Computed values

AlIn2N2Sb (No. 44) by PET-MAD-S 1.6 (machine-learned potential) -> ΔH_f -0.13 eV atom⁻¹
Rb3YV2O8 (P-3m1) by PBE+U -> ΔH_f -2.73 eV atom⁻¹
Cd3MgO7Zn3 (No. 8) by MACE-MPA-0 (machine-learned potential) -> ΔH_f -1.54 eV atom⁻¹
S4SbV (No. 194) by vdW-DF-C09 (remark: doubtful: it includes the strain energy of another functional's geometry) -> ΔH_f -0.64 eV atom⁻¹
Li3MgO16V8 (No. 8) by PBE+U -> ΔH_f -2.55 eV atom⁻¹
anti-NiAs-type NNb by optB88-vdW (remark: doubtful: it includes the strain energy of another functional's geometry) -> ΔH_f -1.33 eV atom⁻¹ [lab value: NNb (phase not stated): formation enthalpy = -235.9 kJ/mol, or -1.222 eV/atom (298 K)]
Se3TeW2 (No. 164), ordered, space group P-3m1, 24% unlike pairs by rev-vdW-DF2 (remark: doubtful: it includes the strain energy of another functional's geometry) -> ΔH_f -0.35 eV atom⁻¹
PbHgSSe (P3m1) by PBEsol -> ΔH_f -0.21 eV atom⁻¹
CGeSn2 (No. 25) by rev-vdW-DF2 (remark: doubtful: it relaxed to a cell whose proportions differ from the given one's by over 8%) -> ΔH_f 0.61 eV atom⁻¹
Fe2NiRu (No. 166) by SevenNet-0 (machine-learned potential) -> ΔH_f 0.06 eV atom⁻¹
Ba2TiPbO6 (Amm2) by PW91 (remark: doubtful: it includes the strain energy of another functional's geometry) -> ΔH_f -2.48 eV atom⁻¹
SnTi2 (No. 194) by revTPSS -> ΔH_f -0.45 eV atom⁻¹
GaIn5Sb6 (No. 8) by PBE+D3 (remark: doubtful: it includes the strain energy of another functional's geometry) -> ΔH_f -0.12 eV atom⁻¹
Br3Cl3Cs2Sn2 (No. 47) by PET-OMat-S (machine-learned potential) -> ΔH_f -1.49 eV atom⁻¹
YAlO3 (R3m) by r2SCAN -> ΔH_f -3.59 eV atom⁻¹ [lab value: YAlO3 (perovskite, Pnma): formation enthalpy = -1813.4 kJ/mol (298 K)]
MgO6PbZr2 (No. 25) by PBE (remark: doubtful: it includes the strain energy of another functional's geometry) -> ΔH_f -2.66 eV atom⁻¹
CdCuO2 (No. 156) by RPBE (remark: doubtful: it includes the strain energy of another functional's geometry) -> ΔH_f -0.55 eV atom⁻¹
AgBiF4 (No. 65) by PET-MAD-S 1.6 (machine-learned potential) -> ΔH_f -2.02 eV atom⁻¹
GeTe4Y2 (No. 119) by r2SCAN -> ΔH_f -1.13 eV atom⁻¹
BiO3Ti (No. 167) by PBEsol -> ΔH_f -2.11 eV atom⁻¹
Cd2STe (No. 156), ordered, space group P3m1, 38% unlike pairs by PBEsol -> ΔH_f -0.45 eV atom⁻¹
Al3AsGa2N6 (No. 8) by PBEsol (remark: doubtful: the cell's symmetry or starting geometry may have kept it from a lower structure) -> ΔH_f -0.76 eV atom⁻¹
BaBr2F2Mg (No. 8) by PET-MAD-S 1.6 (machine-learned potential) -> ΔH_f -3.10 eV atom⁻¹
Mg2MnVO6 (P4/mmm) by PBEsol (remark: doubtful: it includes the strain energy of another functional's geometry) -> ΔH_f -2.15 eV atom⁻¹